DFT results

With HSE06, we obtain for Hf substituting for Al (Hf_Al) in 2H-AlN (0 charge state, S = 1/2, symmetry close to Cs) a spin population summed over all Al atoms of 0.35 electrons, a spin population summed over all Hf atoms of 0.33 electrons and a spin population summed over all N atoms of 0.32 electrons.
Calculations on N substituting for O next to an O monovacancy (N_O–V_O) in theta-Al2O3 (space group C2/m) (spin-1/2 complex with charge 0 and roughly Cs symmetry, on one O site with 3 bonds to Al averaging 1.83 Å and another with 4 averaging 1.93 Å) with PBEsol on HSE06 geometries (remark: this charge is never the stable one) yield a spin population summed over all Al atoms of 0.67 electrons, a spin population summed over all N atoms of 0.04 electrons and a spin population summed over all O atoms of 0.29 electrons.